formula; symmetry; case; theory; remark; CBM effective mass [m_0]
Tl2PdF3Br; Amm2; -; GLLB-SC; doubtful: the differences between the cells may be largely numerical noise or rounding; 1.64
BeP2; P2_1/c, No. 14; at 10 GPa; r2SCAN; doubtful; 0.40